HfI<sub>4</sub> on the Ru(0001) surface covered by one monolayer of H occupying fcc threefold hollows, coverage 0.99 per nm², intact by r²SCAN+rVV10 => smallest interatomic distance between non-bonded adsorbate I and surface Ru atoms 4.07 angstrom, largest change in hafnium-iodine bond length on adsorption 0.005 angstrom